We ran DFT (r2SCAN) on an O atom (bonded to 1 In, 1 Ga and 1 Zn; 3.70 Å from the defect) at interstitial H (charge +1; as a hydroxyl; nearest metals Zn at 2.5 Å, In at 2.7 Å, Ga at 3.2 Å, Ga at 3.4 Å and Zn at 3.5 Å) in InGaZnO₄ (amorphous, low density, 5.24 g/cm³) (remark: such values missed their lab check; a learned potential made the glass) and found that its ¹⁷O QCC (C_Q) is 5.03 MHz and its EFG tensor asymmetry is 0.50.